Simulation summary

DFT (r2SCAN) run on tetragonal V5ReSi2 (P-4m2) finished: cell volume per atom = 12.9 Å³/atom
fully quasi-harmonic phonons in HSE06 (with r²SCAN's k-mesh correction) run on ScRh(BO3)2 (R-3) finished: average linear thermal expansion coefficient at room temperature (HSE06, full QHA) = 4.3 ppm/°C
r²SCAN+rVV10 run on orthorhombic In2SnTa2O6 (Cmcm) finished: formation energy from the elements = -2.20 eV atom⁻¹
Boltzmann equation in PET-MAD, on a structure that the potential relaxed and DFT didn't run on orthorhombic ZnGeN2 (Pna21), temperature: 300 finished: wave-like tunneling fraction of κL at room temperature from the Boltzmann transport equation with a machine learning potential = 0.40 %, four-phonon scattering fraction for heat-carrying phonons at room temperature (BTE, MLIP) = 4.0 %, phonon MFP at 50% of cumulative κL at room temperature from the Boltzmann transport equation with an MLIP = 446.5 nm, lattice thermal conductivity κa at room temperature (Boltzmann transport, ML potential) = 66.22 W/(m·K), lattice thermal conductivity along the b axis at room temperature from the Boltzmann transport equation with a machine-learning potential = 62.62 W/(m·K), c-axis lattice thermal conductivity at room temperature from the Boltzmann transport equation with a machine-learned potential = 70.71 W/(m·K)
DFT (r2SCAN) run on orthorhombic Gd3NiSb3 (Imm2) finished: K0 = 71 GPa
DFT (r2SCAN) run on cubic KBaGeNbO6 (F-43m) finished: r2SCAN high-frequency relative permittivity = 4.79
r²SCAN+U run on monoclinic Lu5Mo2O12 (C2) finished: largest atomic magnetic moment = 0.64 Bohr magnetons, μ0M = 0.05 T, energy of the lowest non-ferromagnetic order relative to the ferromagnetic state = 91 meV per magnetic atom
r²SCAN+rVV10 run on BaCaSi (F-43m), (211) surface (remark: may be polar) finished: E_surf = 0.75 J/m2
DFT (r2SCAN) run on rhombohedral AgScSe2 (R3m) finished: cell volume per atom = 23.8 Å³/atom
r²SCAN+rVV10 run on monoclinic LiCuAsP3 (Pc) finished: shear modulus = 34 GPa, E = 86 GPa
hybrid DFT (HSE06) run on tetragonal PtGeO4 (I41md) finished: calculated smallest direct gap = 2.81 eV
hybrid DFT (HSE06) run on BaGeO3 (P63cm) finished: calculated smallest direct gap = 5.65 eV, density = 5.98 g/cm³, signed distance to the hull of all other phases (positive above) = 140 meV/atom; vs expt.: BaGeO3 (hexagonal): density = 4.73 g/cm³
r²SCAN+rVV10 run on LiInSe2 (I41/amd) finished: net magnetic moment μ = 0.00 Bohr magnetons per atom
hybrid DFT (HSE06) run on monoclinic CaB6O4N4 (C2/c) finished: calculated smallest direct gap = 6.09 eV, density = 2.48 g/cm³, signed distance to the hull of all other phases (positive above) = 30 meV/atom
r²SCAN+U run on MoSiO4 (I41/amd), no spin finished: formation energy from the elements = -2.24 eV atom⁻¹
DFT (r2SCAN) run on Mo2Tc (I4/mmm) finished: shear modulus = 121 GPa, E = 318 GPa